Computed values

We ran r²SCAN-D4//PBE0-D3(BJ) on the gas-phase reaction Ru(allyl)2(CO)2 → Ru(allyl)2(CO) + CO (remark: this method missed its lab check) and found that its bond dissociation enthalpy, ΔH_298 is 169.1 kJ mol⁻¹.
When the gas-phase reaction Ge(NHtBu)4 → Ge(NH2)(NHtBu)3 + Me2C=CH2 is calculated with ωB97M-V//PBE0-D3(BJ) (remark: not checked against measurements), the molar enthalpy of reaction, Δ_rH_m, at 298 K is 59.8 kJ mol⁻¹, the Gibbs energy change on reaction at 298 K and 1 bar is 1 kJ mol⁻¹, the Gibbs energy change on reaction at 500 K and 1 bar is -41 kJ mol⁻¹ and the Gibbs energy change on reaction at 700 K and 1 bar is -82 kJ mol⁻¹.
We ran ωB97M-V/SMD//B3LYP-D4 on the transition state in the aqueous cleavage of the Hf-O bond of Hf(OH)3-OZr(OH)3 (a cluster model of doped or mixed HfO2) by OH⁻ (3 further explicit waters, etchant at 1 mol/L, hydrolysis; at this point: Hf-O breaks) and found that its Wiberg bond index (WBI) for the Hf-O bond to the departing group is 0.06, its central Hf atomic charge (IAO) is 1.74 e and its partial charge on the leaving oxygen from intrinsic atomic orbital analysis is -0.88 e.
We ran ωB97M-V//r²SCAN+rVV10 on tetrakis(ethylmethylamido)hafnium adsorbed on a full inhibitor layer of acetylacetone (enol) (bound by Hacac + NH2* → C5H7O2* + NH3; 3.4 per nm²) on a-Si3N4 slab terminated by NH2 (4.3 nm⁻²) and NH (4.3 nm⁻²) (A = 1.16 nm² per cell) (remark: not checked against measurements; one patch of a glass that a learned potential made; the slab has a lower form) and found that its non-dissociative adsorption energy (negative if bound) is -0.96 eV.
When Mo(CO)6 adsorbed on amorphous SiO2 dried to 1.4 free OH per nm², with strained Si atoms exposed (A = 1.45 nm² per cell) is calculated with rev-vdW-DF2//r²SCAN+rVV10 (remark: not checked against measurements; one patch of a glass that a learned potential made; the slab has a lower form), the non-dissociative adsorption energy (negative if bound) is -0.52 eV.
When gaseous Al(tBu)2 (name: bis(tert-butyl)aluminium) is calculated with ωB97M-V//ωB97X-D3(BJ), the energy change on structural relaxation of the cation after vertical ionization is -0.68 eV and the E(anion, optimized) − E(anion, neutral geometry) is -0.29 eV.
When an H atom (of a hydroxyl; nearest O at 0.968 and 2.79 Å; its O has Zn at 2.09 Å (which has 4 O), In at 2.32 Å (6 O), In at 2.39 Å (5 O)) at interstitial H (charge +1; as a hydroxyl; nearest metals Zn at 2.6 Å, In at 2.7 Å, In at 2.7 Å, In at 2.9 Å and Zn at 2.9 Å) in amorphous phase of In-Ga-Zn-O with 5:1:6 cation stoichiometry is calculated with LAK on r²SCAN geometries (remark: such values missed their lab check, which had only other elements; a learned potential made the glass), the electric quadrupole coupling constant C_Q of the ²H nucleus is 0.305 MHz and the η_Q is 0.03.
When In/Ta co-substituted Pca2₁ Hf0.5Zr0.5O2 (In on 6.25% of cation sites, Ta on 6.25% of cation sites) (fully relaxed, one Hf14Zr14In2Ta2O64 SQS, lowest unconstrained polarization switching pathway found for 32 f.u.) is calculated with r²SCAN+rVV10, the V‡ per cation site is 33.14 Å^3 and the calculated energy gap (at the transition state) is 4.19 eV.
When the etch step (*Si)2SiH2 → the surface without it + SiH2(g) (SiH2 leaving; once the site has reacted with 1 H2) on dimerized Si(100)-(2×1) with one terminal Si-H bond per dimer atom (simulation cell of 1.18 nm²) is calculated with rev-vdW-DF2//r²SCAN+rVV10 (remark: r2SCAN+rVV10 missed its lab check on barriers; no saddle was found), the activation energy E_a is 4.41 eV.
When interstitial Zn in cubic BAs (F-43m) is calculated with r²SCAN with HSE06 band edges (remark: a lower state may be missing; a further charge may be stable), the highest stable charge state is 2 e and the lower limit of the stable charge states is 0.00 e.
When Fe/GaS monolayer with one upper-face S monovacancy (one Fe atom, no substrate) is calculated with r²SCAN+rVV10 (remark: not checked against measurements; leaving the opening costs more), the through-sheet diffusion barrier from the deepest site is 3.02 eV.
When NH2 on Al/Rh-terminated RhAl(110) is calculated with optB88-vdW//rev-vdW-DF2 (remark: the same calculation in rev-vdW-DF2 missed its lab check), the ΔE_form (ref. NH3(g) and H2(g)) is -0.55 eV.